DFT results

TM run on Y2AuCuSi2 (space group P-6m2), neutral Si vacancy (next to 3 Au), 24-atom cell, from the pure elements (remark: doubtful: it includes the strain energy of another functional's geometry) finished: defect formation energy = 2.25 eV
DFT (PBEsol) run on LaIn₃Bi₂(001) surface (space group No. 15), film 18.4 angstroms in thickness finished: surface formation energy = 0.40 J m⁻²
r2SCAN meta-GGA run on V₅Si(010) surface (space group No. 65), film 12.2 angstroms in thickness finished: electron work function = 5.04 eV
r2SCAN+D4 run on barium triselenide(001) surface (space group No. 63), film 8.8 angstroms in thickness finished: E_vac − E_VBM = 4.49 eV
r2SCAN+rVV10 run on MgCo₃O₆ (space group No. 12), rhodium incorporated on the cobalt sublattice (site 1 of 2), 1 out of 9 finished: density of states within about 0.4 eV of the Fermi energy = 0.495 states/eV per atom, spin polarization P close to the Fermi level = -55.24 %, total spin magnetic moment of the cell = 3 μB, maximum spin magnetic moment on a single atom = 0.427 μB
DFT (PBEsol) run on SnGe4 (space group C2/m) (remark: doubtful: it relaxed to a cell whose proportions differ from the given one's by over 8%) finished: density of states within about 0.4 eV of the Fermi energy = 0.161 states/eV per atom
BLYP run on BaSnNb₂O₈ (space group No. 2), neutral missing oxygen atom (site 2 of 3), 36-atom simulation cell, with respect to the elemental phases (remark: doubtful: it includes the strain energy of another functional's geometry) finished: defect formation energy = 5.70 eV
PET-MAD-S 1.6 (machine-learned potential) run on SrAuZnSi2 (space group I-4m2), neutral Sr vacancy, 25-atom cell, from the pure elements finished: defect formation energy = 3.44 eV
r2SCAN meta-GGA run on ordered Mg₀.₄Cd₀.₆S₀.₈Te₀.₂ (space group No. 160), neutral missing magnesium atom (next to 1 S and 3 Te), supercell size: 40 atoms (remark: doubtful) finished: total spin magnetic moment of the cell = 0.222 μB, maximum spin magnetic moment on a single atom = 0.055 μB
r2SCAN+rVV10 run on Ru2Ge3 (space group P-4c2), S substituting for Ge (5-fold site), 1 in 24 (remark: doubtful: this method may have relaxed the cell to another structure than the given one) finished: ΔE_sub = 1.35 eV
r2SCAN+rVV10 run on Sr₂Ni₂Sn₂N(010) surface (space group No. 12), film 6.2 angstroms in thickness finished: surface formation energy = 1.20 J m⁻²
rVV10 run on Zr2AuAg (space group P4mm) finished: density of states within about 0.2 eV of the Fermi energy = 0.555 states/eV per atom, avg. Fermi velocity vF = 4.777 10⁵ m/s
r2SCAN meta-GGA run on Ti₂VIr₃(101) surface (space group No. 123), film 11.0 angstroms in thickness finished: surface formation energy = 2.43 J m⁻²
DFT-LDA run on gallium monosulfide (space group No. 12), two-dimensional crystal, 1 ML finished: hole effective mass mh* harmonically averaged over directions = 1.020 m0
r2SCAN meta-GGA run on In₃N₂P (space group No. 36), gallium incorporated on the indium sublattice (site 3 of 3), 1 out of 12 finished: density of states within about 0.4 eV of the Fermi energy = 0.049 states/eV per atom
HSE06 hybrid DFT run on ordered Hf₀.₇₅Zr₀.₂₅C(110) surface (space group No. 123), film 11.6 angstroms in thickness finished: density of states within about 0.2 eV of the Fermi energy = 0.125 states/eV per atom